Q: What does r²SCAN molecular dynamics give for the recoil ejection of OSiF2(OH) from the surface of (101) face of α-cristobalite SiO2 carrying 4.9 F per nm² and then 3.7 added HF per nm² (one run with OSiF2(OH) recoiling as a unit at an initial 12.48 eV along the outward normal, bound to the surface by 1 O–Si bond, its O starting 2.60 Å below the uppermost atom, 1.63 nm² supercell at 0 K)?
A: The rise of the OSiF2(OH) (at 11.8 fs) is 0.560 Å, the rise of the OSiF2(OH) (at 22.3 fs) is 1.02 Å, the rise of the OSiF2(OH) (at 36.19 fs) is 1.53 Å, the rise of the OSiF2(OH) (at 53.39 fs) is 2.01 Å, the rise of the OSiF2(OH) (at 80.6 fs) is 2.52 Å and the rise of the OSiF2(OH) (at 116.47 fs) is 3.02 Å.